TaMo3Ir2Co2 (space group No. 42) was studied in HSE12s, where its calculated band gap equals 0.00 eV.

TiWAs (space group No. 189) was studied in LAK, where its calculated band gap equals 0.00 eV.

Within SCAN+rVV10, C3H3BrN2O3 (space group No. 11) ((100)-plane biaxial strain: +1%) is found to have a calculated band gap of 3.42 eV.

C7H7ClN2O (space group No. 2) was studied in HSE06+D3(BJ), where its calculated band gap equals 3.76 eV.

Within LDA, Sn2TiS4Se2 (space group No. 156) (remark: doubtful: the gap is so narrow that the bands may be crossed or inverted) is found to have a calculated band gap of 0.11 eV.

Within r²SCAN+rVV10, PtCu (space group No. 198) is found to have a calculated band gap of 0.00 eV.

Within DD-PBE0, SrAg2SeTe (space group No. 156) is found to have a calculated band gap of 1.12 eV.

Cd6S2SeTe3 (space group P3m1) (+2% uniaxial strain along [0001]) was studied in SOGGA11-X, where its calculated band gap equals 2.42 eV.

Within HSEsol, Zr3VC2P2 (space group No. 164) is found to have a calculated band gap of 0.00 eV.

Within HISS, HfWS3Se (space group No. 160) (lattice fixed to that of TiWS3Se) is found to have a calculated band gap of 0.00 eV.

ZrPtS4 (space group P2/m) (-1% uniaxial strain along [001]) was studied in HSE06+D3, where its calculated band gap equals 1.41 eV.

Within r2SCAN, Na2LiMoO3F3 (space group R3) is found to have a calculated band gap of 4.31 eV.

Within PBEsol, Re3Co (space group P63/mmc) is found to have a calculated band gap of 0.00 eV.

KAuCdSe2 (space group No. 13) was studied in N12-SX, where its calculated band gap equals 2.58 eV.

Within evGW0@PBEsol, BaCdAsF (space group P4/nmm) is found to have a calculated band gap of 1.63 eV.

Within HSE06+D3(BJ), C18H10Br2N2O4 (space group P21/c) (at 1 GPa) is found to have a calculated band gap of 2.29 eV.